First-principles data

AuPd₃Mg₄(112̄0) (space group R3̄m), 6.7 Å thin film | HSE06 | computed band gap: 0.00 eV
InY₈Se₄(101) (space group I4/m), 11.3 Å thin film | HSE06 | work function φ: 3.00 eV
RbGaCr2O8 (space group C2/m) | r2SCAN | a: 8.587 Å | lattice constant b: 5.442 Å | unit-cell edge length c: 8.037 Å
Ga₅IrSc₃ (space group P31m), neutral Ga-site vacancy (VGa) (12-fold site), 27-site supercell | r2SCAN+SOC | average DOS within approximately ±0.4 eV of the Fermi level: 0.405 states/eV per atom
Bi2Te3-type indium(III) telluride, I dopant on a Te site (ITe) (6-fold site), 1 of 21 replaced | HSE06+D3(BJ) | energy of substitution: -0.87 eV
Sn₂AgPdLa(100) (space group P4/nmm), 9.1 Å thin film | HSE06 (remark: doubtful: it includes the strain energy of another functional's geometry) | specific surface energy: 1.04 J/m²
TaZr₃C₂N₂ (space group R3̄m), neutral N-on-C antisite (NC), 32-site supercell | r2SCAN | average DOS within approximately ±0.4 eV of the Fermi level: 0.290 states/eV per atom
Ag₃AsSe₄(100) (space group Pmn2₁), 4.0 Å thin film | HLE17 | computed band gap: 0.83 eV